{"compound": "Rb2KSbF6", "space_group": "No. 146", "method": "DFT (r2SCAN)", "electron density-of-states effective mass [mₑ]": 7.2, "effective density of states for electrons at room temperature [cm⁻³]": 4.9e+20, "gap to the next-higher conduction band [eV]": 0.49, "effective mass of holes [mₑ]": 13, "mh* (DOS) [mₑ]": 25, "valence band effective density of states Nv at room temperature [cm⁻³]": 3.1e+21}
{"compound": "CsKTlSb", "space_group": "No. 38", "method": "r2SCAN+rVV10", "electron density-of-states effective mass [mₑ]": 1.3, "effective density of states for electrons at room temperature [cm⁻³]": 3.8e+19, "gap to the next-higher conduction band [eV]": 1.38, "effective mass of holes [mₑ]": 0.88, "mh* (DOS) [mₑ]": 2.1, "valence band effective density of states Nv at room temperature [cm⁻³]": 7.4e+19}
{"compound": "MgCo4(P2O7)4", "space_group": "No. 1", "method": "r2SCAN+U", "electron density-of-states effective mass [mₑ]": 11, "effective density of states for electrons at room temperature [cm⁻³]": 8.6e+20, "ΔE to next CB (same spin) [eV]": 1.26, "separation between the spin-up and spin-down conduction band minima [eV]": 0.18, "effective mass of holes [mₑ]": 6.0, "mh* (DOS) [mₑ]": 3.8}
{"compound": "C10H14O2", "space_group": "No. 4", "method": "r2SCAN+rVV10", "electron density-of-states effective mass [mₑ]": 18, "effective density of states for electrons at room temperature [cm⁻³]": 1.9e+21, "gap to the next-higher conduction band [eV]": 0.00, "effective mass of holes [mₑ]": 27, "mh* (DOS) [mₑ]": 14, "valence band effective density of states Nv at room temperature [cm⁻³]": 1.3e+21}
{"compound": "NaLaTi2O6", "space_group": "No. 146", "method": "DFT (r2SCAN)", "electron density-of-states effective mass [mₑ]": 3.1, "effective density of states for electrons at room temperature [cm⁻³]": 1.3e+20, "gap to the next-higher conduction band [eV]": 0.00, "effective mass of holes [mₑ]": 2.6, "mh* (DOS) [mₑ]": 6.8, "valence band effective density of states Nv at room temperature [cm⁻³]": 4.5e+20}
{"compound": "C6H8Cu2Mo3N6O10", "space_group": "No. 2", "method": "r2SCAN+rVV10", "electron density-of-states effective mass [mₑ]": 16, "effective density of states for electrons at room temperature [cm⁻³]": 1.6e+21, "gap to the next-higher conduction band [eV]": 0.05, "mh* (DOS) [mₑ]": 18, "valence band effective density of states Nv at room temperature [cm⁻³]": 1.9e+21, "energy offset between the first and second valence bands [eV]": 0.00}
{"compound": "NaLiHSiB3O8", "space_group": "P21/c", "method": "DFT (r2SCAN)", "electron density-of-states effective mass [mₑ]": 0.61, "effective density of states for electrons at room temperature [cm⁻³]": 1.2e+19, "gap to the next-higher conduction band [eV]": 0.44, "effective mass of holes [mₑ]": 12, "mh* (DOS) [mₑ]": 8.3, "valence band effective density of states Nv at room temperature [cm⁻³]": 6e+20}
{"compound": "Na3Ac2(BO3)3", "space_group": "No. 38", "method": "DFT (r2SCAN)", "electron density-of-states effective mass [mₑ]": 0.53, "effective density of states for electrons at room temperature [cm⁻³]": 9.6e+18, "gap to the next-higher conduction band [eV]": 2.44, "effective mass of holes [mₑ]": 5.2, "mh* (DOS) [mₑ]": 6.2, "valence band effective density of states Nv at room temperature [cm⁻³]": 3.9e+20}
{"compound": "C4H12AgNSe5", "space_group": "Cc", "method": "r2SCAN+rVV10", "electron density-of-states effective mass [mₑ]": 2.4, "effective density of states for electrons at room temperature [cm⁻³]": 9.5e+19, "gap to the next-higher conduction band [eV]": 0.08, "effective mass of holes [mₑ]": 3.0, "mh* (DOS) [mₑ]": 5.8, "valence band effective density of states Nv at room temperature [cm⁻³]": 3.5e+20}
{"compound": "CaZrTi2O7", "space_group": "C2/c", "method": "DFT (r2SCAN)", "electron density-of-states effective mass [mₑ]": 8.4, "effective density of states for electrons at room temperature [cm⁻³]": 6.2e+20, "gap to the next-higher conduction band [eV]": 0.00, "effective mass of holes [mₑ]": 3.0, "mh* (DOS) [mₑ]": 2.4, "valence band effective density of states Nv at room temperature [cm⁻³]": 9.6e+19}
{"compound": "BaAu2GeSe2S2", "space_group": "C2", "method": "r2SCAN+rVV10", "electron density-of-states effective mass [mₑ]": 0.57, "effective density of states for electrons at room temperature [cm⁻³]": 1.1e+19, "gap to the next-higher conduction band [eV]": 1.47, "effective mass of holes [mₑ]": 0.49, "mh* (DOS) [mₑ]": 0.62, "valence band effective density of states Nv at room temperature [cm⁻³]": 1.2e+19}
{"compound": "Li2Sr2AsP", "space_group": "No. 187", "method": "DFT (r2SCAN)", "electron density-of-states effective mass [mₑ]": 1.4, "effective density of states for electrons at room temperature [cm⁻³]": 4e+19, "gap to the next-higher conduction band [eV]": 0.31, "effective mass of holes [mₑ]": 0.53, "mh* (DOS) [mₑ]": 0.86, "valence band effective density of states Nv at room temperature [cm⁻³]": 2e+19}